First-principles data

gas-phase reaction Ca(iPr-amd)2 + H2O → Ca(OH)(iPr-amd) + HiPr-amd, iPr-amd: N,N'-diisopropylacetamidinato by transition-state theory on r2SCAN-D4//PBE0-D3(BJ) (remark: not checked against measurements; the saddle lies below the separated products; the reactants first form a complex; the barrier from the reactants' complex may be much higher) -> log10 of the rate per molecule in s⁻¹ under 100 Pa of the co-reactant (200 °C) 5.4, log10 of the rate per molecule in s⁻¹ under 100 Pa of the co-reactant (300 °C) 6.1, log10 of the rate per molecule in s⁻¹ under 100 Pa of the co-reactant (400 °C) 6.6
gas-phase reaction Ru(allyl)2(CO)2 + H2 → Ru(allyl)H(CO)2 + propene by transition-state theory on CCSD(T)//PBE0-D3(BJ) (remark: not checked against measurements; oxidative addition wasn't searched) -> log10 of the rate per molecule in s⁻¹ under 100 Pa of the co-reactant (200 °C) -8.3, log10 of the rate per molecule in s⁻¹ under 100 Pa of the co-reactant (300 °C) -6.1, log10 of the rate per molecule in s⁻¹ under 100 Pa of the co-reactant (400 °C) -4.5
gas-phase reaction VBr4 + NH3 → VBr3(NH2) + HBr by transition-state theory on r2SCAN-D4//ωB97M-V (remark: not checked against measurements; the barrier from the reactants' complex may be much higher) -> log10 of the rate per molecule in s⁻¹ under 100 Pa of the co-reactant (200 °C) -2.8, log10 of the rate per molecule in s⁻¹ under 100 Pa of the co-reactant (300 °C) -1.8, log10 of the rate per molecule in s⁻¹ under 100 Pa of the co-reactant (400 °C) -1.1
the gas-phase reaction HfMe4 + H2S → HfMe3(SH) + CH4 by transition-state theory on ωB97M-V//PBE0-D3(BJ) (remark: not checked against measurements; the barrier from the reactants' complex may be much higher) -> log10 of the rate per molecule in s⁻¹ under 100 Pa of the co-reactant (200 °C) -0.3, log10 of the rate per molecule in s⁻¹ under 100 Pa of the co-reactant (300 °C) 0.3, log10 of the rate per molecule in s⁻¹ under 100 Pa of the co-reactant (400 °C) 0.8
gas-phase reaction Ru(EtCp)2 + HF → Ru(EtCp)F + EtCpH by transition-state theory on ωB97M-V//PBE0-D3(BJ) (remark: not checked against measurements; the saddle lies below the separated products; the barrier from the reactants' complex may be much higher) -> log10 of the rate per molecule in s⁻¹ under 100 Pa of the co-reactant (200 °C) -16.6, log10 of the rate per molecule in s⁻¹ under 100 Pa of the co-reactant (300 °C) -12.5, log10 of the rate per molecule in s⁻¹ under 100 Pa of the co-reactant (400 °C) -10.1
gas-phase reaction Sn(OtBu)4 + H2O → Sn(OH)(OtBu)3 + tBuOH by transition-state theory on PBE0-D3(BJ) (remark: not checked against measurements; the saddle lies below the separated products; the barrier from the reactants' complex may be much higher) -> log10 of the rate per molecule in s⁻¹ under 100 Pa of the co-reactant (200 °C) 1.3, log10 of the rate per molecule in s⁻¹ under 100 Pa of the co-reactant (300 °C) 1.5, log10 of the rate per molecule in s⁻¹ under 100 Pa of the co-reactant (400 °C) 1.6
gas-phase reaction POCl3 + NH3 → POCl2(NH2) + HCl by transition-state theory on ωB97M(2)//PBE0-D3(BJ) (remark: not checked against measurements; the barrier from the reactants' complex may be much higher) -> log10 of the rate per molecule in s⁻¹ under 100 Pa of the co-reactant (200 °C) -9.0, log10 of the rate per molecule in s⁻¹ under 100 Pa of the co-reactant (300 °C) -6.9, log10 of the rate per molecule in s⁻¹ under 100 Pa of the co-reactant (400 °C) -5.5
gas-phase reaction MoOBr3 + SiH4 → Mo(O)HBr2 + SiH3Br by transition-state theory on ωB97M-V//PBE0-D3(BJ) (remark: not checked against measurements) -> log10 of the rate per molecule in s⁻¹ under 100 Pa of the co-reactant (200 °C) -3.8, log10 of the rate per molecule in s⁻¹ under 100 Pa of the co-reactant (300 °C) -2.7, log10 of the rate per molecule in s⁻¹ under 100 Pa of the co-reactant (400 °C) -2.0